Simulation summary

| Compound | Space group | System | Functional | Remark | Smallest-magnitude principal value of the ⁶³Cu hyperfine tensor [MHz] | Intermediate-magnitude principal value of the ⁶³Cu hyperfine tensor [MHz] | ⁶³Cu hyperfine A-tensor eigenvalue with the largest absolute value [MHz] | Core-polarization contribution to the isotropic hyperfine coupling constant of ⁶³Cu [MHz] |
|---|---|---|---|---|---|---|---|---|
| bixbyite yttrium sesquioxide | - | Cu_Y, charge +2, spin 1, on the Y site with 6 O at a mean 2.28 Å, about C1 symmetry, nucleus: Cu with 4 O at 1.85 to 1.90 Å, part of the defect, 3.05 Å from the atom with the most spin | HSE06 | transition-metal guests' couplings missed their lab check; a lower, rearranged state exists | 1.09 | -6.03 | -12.8 | -0.13 |
| wurtzite ZnO | P63mc | Cu on Zn's site next to N on O's site, charge +3, spin 1/2, about Cs symmetry, nucleus: Cu with 2 O at 1.81 Å and 1 N at 1.88 Å, part of the defect, 1.88 Å from the atom with the most spin | HSE06 | transition-metal guests' couplings missed their lab check; may be spin-contaminated; much of the isotropic part may be the PAW potential's error; the orbital term is left out, and may be large | -13.1 | -250 | 379 | 143 |
| m-hafnium(IV) oxide | - | Cuᵢ–Lu_Hf, charge +1, spin 1/2, about C1 symmetry, nucleus: Cu with 4 O at 1.90 to 1.92 Å and 2 Hf at 2.55 Å, part of the defect and with the most spin | HSE06 | transition-metal guests' couplings missed their lab check; much of the isotropic part may be the PAW potential's error; the orbital term is left out, and may be large | -120 | -122 | -890 | -191 |